Simulation summary

Compound & Space group & System & experiment & Method & Theoretical band gap [eV] \\
\hline
CrB-type YGe & Cmcm & (100) surface, 4.2 Å film & bulk YGe (Cmcm): band gap 0 eV (metallic, no gap) & optPBE-vdW & 0.00 \\